Simulation summary

| Crystal | Case | Functional | Remark | Binding energy (positive if bound) relative to interstitial H 5.0 Å into the amorphous InGaZnO4 (Fermi level at the VBM of amorphous InGaZnO4) [eV] | Binding energy (positive if bound) relative to interstitial H 5.0 Å into the amorphous InGaZnO4 (Fermi level at mid-gap of amorphous InGaZnO4) [eV] | Binding energy (positive if bound) relative to interstitial H 5.0 Å into the amorphous InGaZnO4 (Fermi level at the CBM of amorphous InGaZnO4) [eV] |
|---|---|---|---|---|---|---|
| oxygen vacancy with incorporated hydrogen near the interface of amorphous SiO2 on amorphous InGaZnO4, model 2 | 3.2 Å into the amorphous InGaZnO4 from interface 1 | HSE06 | one site in one model; the defect moves or rebonds away from this site; an unsure charge correction; a lower structure may be missing; the passivant doesn't stay bonded at the defect; includes a wider rearrangement of the stack; not checked against measurements | -0.01 | -0.01 | -0.01 |